First-principles data

rev-vdW-DF2 predicts that Hf₃Ta₂N₅ [C2/m, No. 12] has a calculated band-gap energy of 0.00 eV.
DFT-PBEsol predicts that Rh₃Zn₂Bi [P-3m1, No. 164] has a density of states within about 0.2 eV of the Fermi energy of 0.513 states/eV per atom.